Calculations on D019 Mn3Ge (uniaxial strain ∥ [0001]: -2.25%) with BLYP yield a DOS within ~0.2 eV of EF of 1.387 states/eV per atom, a spin polarization around the Fermi energy of -20.49 % and a maximum site-projected spin moment of 2.038 μ_B. In the lab, unstrained Mn3Ge (D0_19, P63/mmc) shows an ordered moment of 2.4 μB (for Mn, 77 K, composition Mn3.4Ge).
Calculations on ScRhAu2 [P4/mmm] (+3% uniaxial strain along [110], other dimensions held) with DFT (PBEsol) (remark: without LO-TO splitting) yield a highest optical phonon frequency at Γ of 217 cm-1.
With DFT (PBEsol), we obtain for Si3CO8 [P1] a K0 of 58 GPa.
With r2SCAN+D3(BJ), we obtain for IrSnSe4 [C2/m] ((100) biaxial strain, ε = -1.6%) (remark: without LO-TO splitting) a highest optical phonon frequency at Γ of 227 cm-1.
Calculations on ZrNbGe2O8 [Immm] (at 5 gigapascals) with r2SCAN+SOC yield a V/N of 10.6 Å³ per atom.
With r2SCAN+D3(BJ)-ATM+SOC, we obtain for Ta3Nb5Au2 [Amm2] (at 4 gigapascals) a DOS within ~0.2 eV of EF of 0.868 states/eV per atom.
With DFT (PBEsol), we obtain for MgSi2O5 [Cmcm] (remark: doubtful: two programs disagree under PBEsol) a polycrystalline shear modulus in the Voigt-Reuss-Hill approximation of 83.78 GPa, a Young's modulus E in the Hill approximation of 216.4 GPa, a VRH Poisson's ratio of 0.292, a longitudinal acoustic velocity (polycrystalline average) of 9.014 km s⁻¹, an isotropic aggregate VS of 4.888 km s⁻¹ and a Debye characteristic temperature from elastic data of 766.7 K.
With PET-OMAD-S+D3(BJ) (machine-learned potential), we obtain for AgAu3C4N4S4 [Pm] a maximum zone-centre vibrational frequency of the computational cell of 2175 cm-1.